Calculated properties

interstitial Ta in OSG (SiCOH) (a quarter of bridging linkages CH2), Fermi level at the middle of the band gap
functional: HSE06 on r²SCAN geometries
remark: not checked against measurements; the glass is a bond-switching model; no lower charge was tried
equilibrium charge state: 1 e

surface reaction N2O* → NO* + N* on the (110) face of molybdenum with 1.1 preadsorbed C6H5CH3 per nm², A = 1.75 nm²
functional: rev-vdW-DF2
remark: this method missed its lab check on clean surfaces' barriers; the top lies below the separated reactants or products
ETS − E(separately adsorbed products): 2.58 eV
TS energy vs. gas-phase reactant: -2.45 eV

the reaction Rh(CO)2* → Rh(CO)* + CO* on Al/Rh-terminated RhAl(110) precovered with 5.9 Al(CH3) per nm², 1.01 nm² cell
functional: RPBE//rev-vdW-DF2
remark: the layer rearranges into a higher form than its reference, and a lower one may exist; the saddle has no imaginary mode on a rigid slab
ETS − E(separately adsorbed products): 1.33 eV

single Ir adatom on monolayer h-BN
functional: r²SCAN+rVV10
remark: functionals disagree on its spin
distance to the closest B atom at the energetically most favorable site: 2.41 angstrom
adsorption height at the most stable site, measured from the clean surface's topmost atom: 1.91 angstrom
QTAIM (Bader) charge at the minimum-energy site: -0.05 e
adatom spin moment magnitude (Hirshfeld) at the preferred adsorption site: 2.60 μB

hexagonal cobalt [#194], (4-1-30) facet, unreconstructed stepped surface, (10-10) terraces with closely spaced top two planes, PBEsol minimum-energy edge termination with 7-fold coordinated Co as its least coordinated atom
functional: RPBE on rescaled PBEsol geometries
remark: not checked against measurements
surface formation energy: 2.2 J/m^2
measured: Co (Fm-3m): mean surface energy 2.282 J/m² (high temperature, near melting point)

bare w-ZnO(10-10), ordered monolayer of the phosphonic acid C11H25O3P (R-PO(OH)2 → RPO3H* + H*, R = undecyl, H* on a surface anion)
functional: BEEF-vdW on rev-vdW-DF2 geometries
remark: not checked against measurements; a small difference, which magnifies errors; at one density or more, a proton has passed between the heads, so the equation gives their average form
ΔE per added molecule (2.98 → 3.98 molecules/nm², ΔE < 0 favorable): -2.0 eV

bixbyite scandia, Re_Sc, 8a site, 6-fold coordinated by O, average neighbour distance 2.12 Å, with elemental reservoirs
functional: hybrid DFT (HSE06)
remark: a hybrid suits this metal reservoir poorly; not checked against measurements
ΔEf(q = 0) with the Fermi energy at the VBM: 7.79 eV
ΔEf(q = -1) with the Fermi energy at the VBM: 13.04 eV
ΔEf(q = -2) with the Fermi energy at the VBM: 18.46 eV

the reaction SiIN(CH3)2* → N(CH3)2* + SiI* on Si/Ti-terminated Ti5Si3(0001)
functional: harmonic transition-state theory on RPBE//rev-vdW-DF2
remark: the program warned about an electronic state
200 °C forward rate constant, log10(k/s⁻¹): 2.5
300 °C forward rate constant, log10(k/s⁻¹): 4.4
400 °C forward rate constant, log10(k/s⁻¹): 5.8
log10(k_rev/s⁻¹) at 300 °C, per site at unit coverages: 7.0